DFT results

Calculations on CoCp2 adsorbed on Co/Si-terminated CoSi(100) with detailed balance with unit sticking on optB88-vdW//rev-vdW-DF2 (remark: the same calculation in rev-vdW-DF2 missed its lab check on binding energies) yield a log10 k_des (s⁻¹) at 200 °C of 4.1, a log10 k_des (s⁻¹) at 300 °C of 6.5 and a log10 k_des (s⁻¹) at 400 °C of 8.1.

With transition-state theory on ωB97M-V//r²SCAN+rVV10, we obtain for the reaction SiH4 → SiH3* + H* on amorphous SiO₂ dried to 1.4 free OH per nm², with strained Si atoms exposed (surface cell area 1.45 nm², p = 10 Pa) (remark: r2SCAN+rVV10 missed its lab check on sticking probabilities; one patch of a glass that a learned potential made; the product can fall back, so it assumes a further step that takes 1 s; the slab has a lower form; with estimated vibrations) a base-10 logarithm of the per-site net rate in s⁻¹ at 150 °C, assuming no competing reactions of -1.1, a base-10 logarithm of the per-site net rate in s⁻¹ at 250 °C, assuming no competing reactions of -0.6, a base-10 logarithm of the per-site net rate in s⁻¹ at 350 °C, assuming no competing reactions of -0.7 and a base-10 logarithm of the per-site net rate in s⁻¹ at 450 °C, assuming no competing reactions of -2.1.